| formula | symmetry | case | functional | result |
|---|---|---|---|---|
| MnTe2 | Cmce | - | rev-vdW-DF2 | maximum first-shell Mn–neighbour separation r_max 2.666 Å |
| Mn2Mo2Cr3Ru | Pmmm | at 9 GPa | DFT (PBEsol) | maximum first-shell Mn–neighbour separation r_max 2.935 Å; volume change -3.804 % |
| Mn5In | Cmmm | - | DFT (PBEsol) | maximum first-shell Mn–neighbour separation r_max 2.707 Å |
| MnFe3 | Pmma | - | DFT (PBEsol) | maximum first-shell Mn–neighbour separation r_max 2.815 Å |
| Mn2Hf3Si4 | C2/m | +2.25% biaxial strain in the (001) plane | r2SCAN meta-GGA | maximum first-shell Mn–neighbour separation r_max 2.348 Å; ε_zz (z normal to the (001) plane) -1.258 % |
| C4MnNS5 | C2/c | at 4 GPa | rVV10 | maximum first-shell Mn–neighbour separation r_max 1.833 Å; volume change -18.61 % |
| MnFe4Pt3 | Pm | +1% biaxial strain parallel to (001) | DFT (PBEsol) | maximum first-shell Mn–neighbour separation r_max 2.734 Å; ε_zz (z normal to the (001) plane) -0.635 % |
| TiMnTe4 | C2/m | -1.6% biaxial strain parallel to (100) | r2SCAN+rVV10 | maximum first-shell Mn–neighbour separation r_max 2.738 Å; ε_zz (z normal to the (100) plane) 2.269 % |